Calculated properties

Within r²SCAN+rVV10, a neutral S vacancy in HgCdS2 (space group Pna21) (site 4a at 0.08 0.62 0.63, S-rich) is found to have a defect formation energy of 1.9 eV.
A neutral La vacancy (VLa) in Ga₃La₄Zn (space group No. 139) (μ_La at the La-rich limit) was studied in DFT (r2SCAN), where its defect formation energy equals 2.3 eV.
A neutral Zn vacancy (VZn) in ordered Mg₀.₂₅Zn₀.₇₅S (space group No. 215) (μ_Zn at the Zn-rich limit) was studied in DFT (r2SCAN), where its defect formation energy equals 4.8 eV.
Within DFT (r2SCAN), a neutral Al vacancy (VAl) in CsCl-type AlIr (μ_Al at the Al-rich limit) is found to have a defect formation energy of 1.5 eV.